First-principles data

SrZrN2 (I-42d), under 6 GPa pressure
functional: r2SCAN
computed direct band gap: 3.116 eV